First-principles data

Compound	Symmetry	Theory	Result
Fe₂HfGe	Fm-3m	r2SCAN+rVV10, without spin-orbit coupling, at 300 K	electron DOS mass 8.22 mₑ; density of states effective mass of holes mdh 0.84 mₑ
Ca₂OBr₂	Ibam	r2SCAN	electron DOS mass 0.72 mₑ; density of states effective mass of holes mdh 5.15 mₑ; smallest splitting between the lowest and next conduction bands near the conduction band minimum 1.15 eV; lightest principal electron mass 0.47 mₑ; heaviest principal electron mass 0.93 mₑ; splitting between the spin-up and spin-down conduction band minima 0.00 eV
SnP₂O₇	P6₃/m	a calculation of effective masses (r2SCAN on HSE06's structure, without spin-orbit coupling)	electron DOS mass 0.61 mₑ; density of states effective mass of holes mdh 7.63 mₑ; avg. mh* 3.69 mₑ; smallest splitting between the lowest and next conduction bands near the conduction band minimum 0.66 eV; lightest principal electron mass 0.51 mₑ; heaviest principal electron mass 0.68 mₑ
Ge₂SeS	P2₁/m	r2SCAN+D4, without spin-orbit coupling, at 300 K	electron DOS mass 2.16 mₑ; density of states effective mass of holes mdh 1.19 mₑ
MgNiO₃	R-3	r2SCAN+U+rVV10, without spin-orbit coupling, at 300 K	electron DOS mass 18.55 mₑ; density of states effective mass of holes mdh 14.87 mₑ
Na₂AgPO₄	Pmn2₁	a calculation of effective masses (r2SCAN on HSE06's structure, without spin-orbit coupling)	electron DOS mass 0.49 mₑ; density of states effective mass of holes mdh 7.49 mₑ; avg. mh* 4.13 mₑ; smallest splitting between the lowest and next conduction bands near the conduction band minimum 1.93 eV; lightest principal electron mass 0.42 mₑ; heaviest principal electron mass 0.55 mₑ
rutile GeO₂	-	a calculation of effective masses (r2SCAN on HSE06's structure, without spin-orbit coupling)	electron DOS mass 0.27 mₑ; density of states effective mass of holes mdh 1.37 mₑ; avg. mh* 1.39 mₑ; smallest splitting between the lowest and next conduction bands near the conduction band minimum 4.04 eV; lightest principal electron mass 0.24 mₑ; heaviest principal electron mass 0.30 mₑ
Na₄TeO₅	P-1	r2SCAN	electron DOS mass 0.47 mₑ; density of states effective mass of holes mdh 16.69 mₑ; smallest splitting between the lowest and next conduction bands near the conduction band minimum 1.81 eV; lightest principal electron mass 0.44 mₑ; heaviest principal electron mass 0.54 mₑ; splitting between the spin-up and spin-down conduction band minima 0.00 eV
SnGeSeS	Pmn21	r2SCAN	electron DOS mass 0.55 mₑ; density of states effective mass of holes mdh 1.71 mₑ; smallest splitting between the lowest and next conduction bands near the conduction band minimum 1.53 eV; lightest principal electron mass 0.09 mₑ; heaviest principal electron mass 1.48 mₑ; splitting between the spin-up and spin-down conduction band minima 0.00 eV
Ca₃Lu₂Si₃O₁₂	Ia-3d	r2SCAN	electron DOS mass 0.64 mₑ; density of states effective mass of holes mdh 1.63 mₑ; smallest splitting between the lowest and next conduction bands near the conduction band minimum 0.92 eV; lightest principal electron mass 0.65 mₑ; heaviest principal electron mass 0.65 mₑ; splitting between the spin-up and spin-down conduction band minima 0.00 eV
ZrSnSe₃	R-3	r2SCAN+rVV10, without spin-orbit coupling, at 300 K	electron DOS mass 2.55 mₑ; density of states effective mass of holes mdh 0.50 mₑ
LiZnGaO₃	C222	a calculation of effective masses (r2SCAN on HSE06's structure, without spin-orbit coupling)	electron DOS mass 0.33 mₑ; density of states effective mass of holes mdh 2.68 mₑ; avg. mh* 2.36 mₑ; smallest splitting between the lowest and next conduction bands near the conduction band minimum 3.42 eV; lightest principal electron mass 0.33 mₑ; heaviest principal electron mass 0.36 mₑ